Crystal, System, Functional, Remark, Result
β-ZrF4(-111) surface, "reaction Zr* + 4 F* + 2 CH4(g) → Zr vacancy + ZrF2(CH3)2(g) + 2 HF(g) at a top Zr atom (originally bonded to 6 F), lateral cell area of 1.80 nm²", r2SCAN+rVV10, this method missed its lab check on which materials etch, overall reaction energy per atom removed 7.62 eV
single gas-phase pair of neutral S and Au atoms, "lowest-energy electronic solution found, head-on encounter, energy as ECM", scalar-relativistic r2SCAN, not checked against measurements, closest-approach distance at 1 eV 1.707 angstrom; closest-approach distance at 3 eV 1.642 angstrom; closest-approach distance at 10 eV 1.500 angstrom; closest-approach distance at 30 eV 1.307 angstrom; closest-approach distance at 100 eV 1.059 angstrom; closest-approach distance at 300 eV 0.835 angstrom
N on O's site in amorphous Ga-Zn oxide (Ga:Zn = 2:1), "at an O site originally bonded to Ga at 1.81 Å, Ga at 1.88 Å, Zn at 1.99 Å", HSE06 (relaxed in HSE06), "a learned potential made the glass; not checked against measurements, and a related check on crystals missed; the RPA puts such levels lower in energy; one site in one model", (1+/1−) level's depth below the conduction band minimum 1.34 eV
"Cl-covered Si(001)-2×1, strained by +3.0% in its plane", "reaction GeH4(g) + Cl* → H* + GeH3Cl(g) (exchange with a surface group; the two bonds swap partners) at a surface Si atom, 2.51 nm² cell", r2SCAN+rVV10, not checked against measurements, "surface reaction barrier from the adsorbed reactant, E_act 1.52 eV; relative energy of the transition state (zero = separated reactants) 1.41 eV; Eb,rev referenced to the adsorbed products 1.31 eV; max(Ej − Ei) over all states i and later states j of the reaction path, including the desorbed state 1.52 eV"
gaseous 1-C4F8, name: octafluoro-1-butene, ωB97M-V//ωB97X-D3(BJ), -, C 2p character of the vertically ionized orbital 60 %; F 2p character of the vertically ionized orbital 33 %; proportion of the orbital vacated on vertical ionisation lying outside the occupied shells of the free atoms 7 %; √⟨r²⟩ of the orbital emptied upon vertical ionization 1.5 angstrom
amorphous Si3N4 with surface densities of 4.3 NH2 and 4.3 NH per nm², "reaction N-H* + Ru(EtCp)2 → N-Ru(EtCp)* + EtCpH (Ru(EtCp)2 = bis(ethylcyclopentadienyl)ruthenium) at a full inhibitor layer of 2,2,6,6-tetramethyl-3,5-heptanedione (enol) (bound by Hthd + NH2* → C11H19O2* + NH3; 1.7 per nm²), lateral cell area: 1.16 nm²", rev-vdW-DF2//r2SCAN+rVV10, "not checked against measurements; from a constrained structure, not a true saddle; its edge-sharing tetrahedra may be unusually reactive; one patch of a glass that a learned potential made; the slab has a lower form", "ΔETS (vs. separated reactants) 7.65 eV; ETS − EIS, with the adsorbed state as initial state (IS) 8.38 eV; transition-state destabilization by the inhibitor (positive if raised), inhibited minus uninhibited surface at their respective best sites 6.02 eV"
fluorinated m-HfO2(-111) slab with F coverage of 18.3 nm⁻², "one impact of a neutral 15 eV Ar atom, incident along the normal, aimed at a point 0.1 Å from the highest atom, which is F, on a line that passes 0.08 Å from F 1.8 Å above the top and 0.69 Å from Hf at the top, slab at 0 K, depths below the host's highest atom, negative above it", r2SCAN molecular dynamics, "the total energy wasn't well conserved; one trajectory, not a mean", projectile's kinetic energy 1.3 fs into the simulation 15.00 eV; projectile's kinetic energy 8.9 fs into the simulation 14.86 eV; projectile's kinetic energy 16.7 fs into the simulation 13.04 eV; projectile's kinetic energy 26.3 fs into the simulation 3.86 eV; projectile's kinetic energy 28.7 fs into the simulation 2.12 eV; projectile's kinetic energy 69.6 fs into the simulation 0.55 eV
gas-phase reaction SiH2I2 → SiHI + HI, -, r2SCAN-D4//ωB97M-V, not checked against measurements; the saddle lies below the separated products, "ΔH‡ (298 K), one step 220.5 kJ/mol"
the aqueous cleavage of the Si-N bond of Si(NHSiH3)2(NH2)-NHSiH3 (a cluster model of silicon nitride) by acid hydrolysis with H3O⁺, "3 further explicit waters, etchant at 1 mol/L, associative path", ωB97M-V/C-PCM//B3LYP-D4, this method missed its lab check; ωB97M-V's Si-N barriers are far below those from measured etch rates, "free energy of activation ΔG_act (25 °C, max. rise from reactants or any prior minimum) 45.5 kJ/mol; log10 k (Eyring, per bond, k in s⁻¹, 25 °C, 1 M etchant) 4.8"
F⁻ + IrF2(NH2)⁺ ion-pair channel of gas-phase IrF3(NH2) under electron impact, -, ωB97M-V//ωB97X-D3(BJ), not checked against measurements, 0 K thermochemical threshold energy 9.27 eV
"threefold-coordinated As with a dangling bond (bonded to one Al, one Ga and one In) near the interface of Al2O3 on As-terminated (001) In0.5Ga0.5As", "1.0 Å into the In0.5Ga0.5As from interface 2, the lower As-terminated (001) face of In0.5Ga0.5As against Al2O3, total charge 0, reaction: As-H + H2O → As-OH + H2", r²SCAN, "one path at one site in one model; an end point may not be fully relaxed; the end is hardly a minimum; more than one step, with one saddle converged; not checked against measurements", ETS − EFS 0.02 eV
amorphous In-Zn-O with In:Zn = 1:5, "O atom (bonded to 1 In and 3 Zn; 3.47 Å from the defect) at interstitial H (charge -1; as H on metal; nearest metals Zn at 1.6 Å, Zn at 1.7 Å, Zn at 2.7 Å, Zn at 2.7 Å and Zn at 2.8 Å)", HSE06 on r2SCAN geometries, such values missed their lab check; a learned potential made the glass; usually not the lowest form at this charge, NQCC C_Q for ¹⁷O -2.30 MHz
loss of NF2⁺ from gaseous CF3NF2⁺ to leave neutral CF3, parent molecule: pentafluoromethylamine, ωB97M-V//ωB97X-D3(BJ), not checked against measurements, 0 K dissociation energy 3.02 eV
α-cristobalite SiO2(101) with 4.9 single silanols per nm², "etch step (*O)2SiF2 + FNO(g) → (*O)SiF3 + *ONO (FNO breaking the Si-O back bond; once the site has reacted with 1 HF), 1.63 nm² cell", r2SCAN+rVV10, -, "highest occupied orbital energy of the initial slab on the absolute vacuum scale -8.20 eV; slab LUMO energy vs. vacuum before the reaction step -1.59 eV; outward dipole moment of the cell with the products adsorbed, relative to the unreacted surface 0.32 e Å"
ZB GaAs, "substitutional Cu on the Ga site (Cu_Ga), charge state -2", r²SCAN, -, average Bader charge of 4 As atoms 2.4 Å from the defect center -0.59 e; average Bader charge of 11 Ga atoms 4.0 Å from the defect center 0.65 e
the reaction Si2H6* + F* → SiH3SiH2* + HF* on Mo(110) precovered with 10.7 F per nm², 1.12 nm² cell, harmonic transition-state theory on optB88-vdW//rev-vdW-DF2, "the same calculation in rev-vdW-DF2 missed its lab check on clean surfaces' barriers; the layer rearranges into a higher form than its reference, and a lower one may exist; an adsorbed state may be short-lived; it may split as it lands; the layer has a lower arrangement that the search missed; a lower minimum lies just before the saddle", "log10 of the forward rate constant in s⁻¹ at 200 °C, per site at unit coverages 1.4; log10 of the forward rate constant in s⁻¹ at 300 °C, per site at unit coverages 3.3; log10 of the forward rate constant in s⁻¹ at 400 °C, per site at unit coverages 4.7"